DFT results

compound, symmetry, case, functional, remark, ΔΦ relative to the clean surface [eV]
Al, Fm-3m, "adsorbed atomic Cl on the (111) surface, unreconstructed, with the B step (close-packed, with a triangular microfacet), on the vicinal (332) surface with terraces 13.1 Å wide, one Cl per 8.5 Å of step, with Cl at the step, bonded to 2 Al of the step's edge", GGA-PBEsol, converged only to about 0.04 eV, 0.10